| formula | system | functional | remark | ¹⁷O NMR quadrupolar coupling parameter C_Q [MHz] |
|---|---|---|---|---|
| amorphous InGaZnO4 (cooled at 270 K/ps) | O atom (bonded to 2 In and 1 Ga; 2.72 Å from the defect) at an O vacancy holding one H (charge +1; as H on metal; the missing O was bonded to 1 In and 3 Zn; nearest metals Zn at 1.9 Å, Zn at 2.3 Å, In at 2.6 Å, Zn at 2.9 Å and Ga at 3.2 Å) | LAK on r2SCAN geometries | such values missed their lab check; a learned potential made the glass; includes a lasting rearrangement of the glass | 5.02 |